Computed values

compound & case & method & titanium–silicon distance [Å] & distance from the Ti centre to the nearest ligand N atom [Å] & center-to-ligand d_max(Ti–N) [Å] & minimum N-Ti-N angle [°] & maximum bond angle θ(N-Ti-N) [°] & min ∠N-Ti-Si [°] \\
\hline
gaseous Ti(SiH3)(NMe2)3⁻ & doublet, anion of: tris(dimethylamido)(silyl)titanium & ωB97X-D3(BJ) & 2.665 & 1.957 & 1.974 & 109 & 111 & 107 \\